Crystal	Case	Method	Remark	Result
CHCHCH on Co/Si-terminated CoSi2(110)	-	r2SCAN+rVV10//rev-vdW-DF2	the same calculation in rev-vdW-DF2 missed its lab check	energy of formation from CH4(g) and H2(g) 2.22 eV
SiF3/C49-TiSi2(021) (Si-terminated, a < c < b)	-	RPBE//rev-vdW-DF2	the same calculation in rev-vdW-DF2 missed its lab check	ΔE_form with HF, SiH4 and H2 gases as the energy reference -3.62 eV
CHCO adsorbed on Ru(0001)	-	r2SCAN+rVV10//rev-vdW-DF2	the same calculation in rev-vdW-DF2 missed its lab check	ΔE_form with CH4, H2O and H2 gases as the energy reference 2.25 eV
a-InGaZnO4 with interstitial O	at a site where it rests at charge 0 as a peroxide ion, with O bonded to Ga at 1.86 Å, Ga at 2.25 Å, and O bonded to Zn at 1.92 Å, Fermi level at the conduction band minimum, against ½O2	HISS	a learned potential made the glass; not checked against measurements, and a related check on crystals missed; a single hole may be bound too weakly; one site in one model; includes a lasting rearrangement of the glass	E^f (q = -1) -0.65 eV
one added water molecule (whole or as two hydroxyls) in amorphous In-Zn oxide (In:Zn = 1:2)	at a site beside a void where it rests at charge 0 as two hydroxyls, with O bonded to Zn at 2.07 Å, Zn at 2.09 Å, In at 2.19 Å, and O bonded to Zn at 2.17 Å, In at 2.20 Å, Zn at 2.21 Å, Fermi level at the conduction band minimum, against water vapour	HSE06	a learned potential made the glass; not checked against measurements, and a related check on crystals missed; without dispersion; one site in one model	E^f (q = 0) -0.74 eV
Al(CH3)Cp adsorbed on Al-terminated θ-CuAl2(001)	-	rev-vdW-DF2	this method missed its lab check; a bond is so stretched that an adsorbate may be little more than its pieces	formation energy with Al(s), CH4(g) and H2(g) as reference states 5.61 eV
Mo(CH3NCH2)(N(CH3)2) adsorbed on Si-terminated tetragonal MoSi2(112)	-	optB88-vdW//rev-vdW-DF2	the same calculation in rev-vdW-DF2 missed its lab check	energy of formation from Mo(s), CH4(g), NH3(g) and H2(g) 1.89 eV
CH3C(O)2N adsorbed on the Cu(111) surface	-	rev-vdW-DF2	this method missed its lab check; some starts fell apart, so it may be short-lived	formation energy relative to CH4(g), NH3(g), H2O(g) and H2(g) 4.70 eV
dmap adsorbed on Al/Ni-terminated NiAl(110)	dmap: 1-dimethylamino-2-propoxide	RPBE//rev-vdW-DF2	the same calculation in rev-vdW-DF2 missed its lab check	formation energy relative to CH4(g), H2O(g), NH3(g) and H2(g) 5.55 eV
nitrogen incorporated in place of oxygen in an amorphous Ga-Zn-O network (Ga-to-Zn ratio of 1 to 5)	at an O site originally bonded to Ga at 1.87 Å, Zn at 2.02 Å, Zn at 2.03 Å, Zn at 2.12 Å, Fermi level at the conduction band minimum, against ½N2 and ½O2	HISS	a learned potential made the glass; not checked against measurements, and a related check on crystals missed; a single hole may be bound too weakly; one site in one model	E^f (q = 0) 4.90 eV
an interstitial O2 molecule in amorphous In-Zn oxide (In:Zn = 1:3)	at a site beside a void where it rests at charge 0 as a triplet O2 molecule, with O bonded to Zn at 2.36 Å, and O bonded to Zn at 2.31 Å, Fermi level at the conduction band minimum, against O2 gas	HSE06 (relaxed in HSE06)	a learned potential made the glass; not checked against measurements, and a related check on crystals missed; without dispersion; one site in one model	E^f (q = -1) 1.44 eV; E^f (q = -2) 0.87 eV
adsorbed SiHI on the silicon-terminated (210) surface of TiSi (indexed with b < c < a)	-	r2SCAN+rVV10//rev-vdW-DF2	the same calculation in rev-vdW-DF2 missed its lab check	ΔE_form with SiH4, HI and H2 gases as the energy reference -1.78 eV
Al(CH3CH(CH2)CH3)(N(CH3)2) adsorbed on Al-terminated γ-TiAl(110)	-	RPBE//rev-vdW-DF2	the same calculation in rev-vdW-DF2 missed its lab check	energy of formation from Al(s), CH4(g), NH3(g) and H2(g) 4.33 eV
MoCp(CO) adsorbed on Mo(111)	-	rev-vdW-DF2	this method missed its lab check	energy of formation from Mo(s), CH4(g), H2O(g) and H2(g) 4.60 eV
TiCl on N/Ti-terminated TiN(100)	-	RPBE//rev-vdW-DF2	the same calculation in rev-vdW-DF2 missed its lab check	formation energy with Ti(s), HCl(g) and H2(g) as reference states -0.10 eV
SiCl2N(C(CH3)(NCH3))(CH3) adsorbed on Si-terminated IrSi(011) (axes b < a < c)	-	r2SCAN+rVV10//rev-vdW-DF2	the same calculation in rev-vdW-DF2 missed its lab check; some starts fell apart, so it may be short-lived	ΔEf (references: CH4(g), NH3(g), SiH4(g), HCl(g), H2(g)) -0.45 eV
C2H5 adsorbed on Si-terminated tetragonal WSi2(112)	-	RPBE//rev-vdW-DF2	the same calculation in rev-vdW-DF2 missed its lab check	energy of formation from CH4(g) and H2(g) 0.71 eV
missing O atom near the interface of amorphous HfO2 with amorphous InGaZnO4	4.4 Å into the amorphous HfO2 from interface 2, at a site bonded to 3 Hf, Fermi level at the VBM of amorphous InGaZnO4, against O2 molecules	r²SCAN	one site in one model; not converged with the cell's size; a lower structure may be missing; not checked against measurements	defect formation energy E_f for q = +2 -0.07 eV
Rh(CH2CHCH2)(CH2CHCH) on Al/Rh-terminated RhAl(110)	-	rev-vdW-DF2	this method missed its lab check	formation energy with Rh(s), CH4(g) and H2(g) as reference states 5.04 eV
interstitial H in amorphous In-Ga-Zn oxide (In:Ga:Zn = 1:1:2)	mean over 6 sites with 2 In + 1 Zn around the hydroxyl's O, Fermi level at the conduction band minimum, against ½H2	HSE06	a learned potential made the glass; not checked against measurements	E^f (q = +1) -0.62 eV
Cl on O's site in amorphous In-Ga-Zn oxide (In:Ga:Zn = 4:2:3)	at an O site originally bonded to Ga at 1.89 Å, Ga at 1.92 Å, In at 2.29 Å, In at 2.30 Å, Fermi level at the conduction band minimum, against ½Cl2 and ½O2	DD-PBE0	a learned potential made the glass; not checked against measurements; one site in one model; includes a lasting rearrangement of the glass	E^f (q = -1) 4.18 eV
CH adsorbed on CHC-precovered Rh(111) with 4.0 CHC per nm²	1.01 nm² cell	optB88-vdW//rev-vdW-DF2	the same calculation in rev-vdW-DF2 missed its lab check on clean surfaces; the surface itself rearranges	energy of formation from CH4(g) and H2(g) 0.62 eV; coverage-induced change in adsorption energy from the clean surface (positive if weaker) -0.04 eV
RuH2(PF3)2* on Al-terminated RuAl(100) precovered with 7.4 Al*/nm²	1.07 nm² cell	RPBE//rev-vdW-DF2	the same calculation in rev-vdW-DF2 missed its lab check on clean surfaces	energy of formation from Ru(s), HF(g), PH3(g) and H2(g) -4.69 eV
Ni(CH3NC(CH3)NCH2) adsorbed on Ni-terminated δ-Ni2Si(100) (axes b < a < c)	-	rev-vdW-DF2	this method missed its lab check	energy of formation from Ni(s), CH4(g), NH3(g) and H2(g) 3.41 eV
atomic O on CH-precovered Ir(111) (3.9 CH/nm²)	1.03 nm² cell	r2SCAN+rVV10//rev-vdW-DF2	the same calculation in rev-vdW-DF2 missed its lab check on clean surfaces	energy of formation from H2O(g) and H2(g) 0.69 eV; coverage-induced change in adsorption energy from the clean surface (positive if weaker) 0.27 eV
fluorine incorporated in place of oxygen in an amorphous In-Zn-O network (In-to-Zn ratio of 5 to 1)	at an O site originally bonded to In at 2.08 Å, In at 2.13 Å, In at 2.17 Å, In at 2.27 Å, Fermi level at the conduction band minimum, against ½F2 and ½O2	r²SCAN	a learned potential made the glass; not checked against measurements; one site in one model; includes a lasting rearrangement of the glass	E^f (q = +1) -1.67 eV
SiH3SiH adsorbed on Si-terminated NbSi2(10-12)	-	rev-vdW-DF2	this method missed its lab check	energy of formation from SiH4(g) and H2(g) -1.33 eV
nitrogen incorporated in place of oxygen in an amorphous In-Ga-O network (In-to-Ga ratio of 1 to 1)	at an O site originally bonded to Ga at 1.85 Å, Ga at 1.88 Å, Ga at 2.04 Å, Fermi level at the conduction band minimum, against ½N2 and ½O2	HISS	a learned potential made the glass; not checked against measurements, and a related check on crystals missed; one site in one model	E^f (q = +1) 5.42 eV; E^f (q = -1) 3.81 eV
near-interfacial H_i defect in the SiO2-on-Si(001) structure (model #2)	0.1 Å into the Si from interface 2, bonded to 2 Si at charge +1, bonded to 1 Si at charge -1, Fermi level at the VBM of Si, against H2 molecules	HSE06	one site in one model; includes a wider rearrangement of the stack; not checked against measurements	defect formation energy E_f for q = +1 -0.01 eV
interstitial H near the interface of Si4O5N2 on Si(001)	1.9 Å into the amorphous Si4O5N2 from interface 2, bonded to 1 N at charge +1, bonded to 1 Si at charge -1, Fermi level at the VBM of Si, against H2 molecules	HSE06	one site in one model; its depth differs with its charge; not checked against measurements	defect formation energy E_f for q = -1 1.95 eV
interstitial O in amorphous In-Ga-Zn oxide (In:Ga:Zn = 3:2:1)	at a site where it rests at charge 0 as a peroxide ion, with O bonded to Ga at 1.93 Å, In at 2.28 Å, and O bonded to In at 2.25 Å, Fermi level at the conduction band minimum, against ½O2	HSE06	a learned potential made the glass; not checked against measurements, and a related check on crystals missed; one site in one model; includes a lasting rearrangement of the glass	E^f (q = 0) 0.69 eV
N vacancy near the heterointerface of Al0.25Ga0.75N grown pseudomorphically on GaN(0001)	6.2 Å into the GaN from interface 2, the N face, (000-1), of GaN against Al0.25Ga0.75N, at a site bonded to 4 Ga, Fermi level at the VBM of GaN, against N2 molecules	r²SCAN	one site in one model; not checked against measurements	defect formation energy E_f for q = +3 2.03 eV; defect formation energy E_f for q = +2 1.95 eV; defect formation energy E_f for q = +1 1.83 eV; defect formation energy E_f for q = 0 4.26 eV; defect formation energy E_f for q = -1 6.85 eV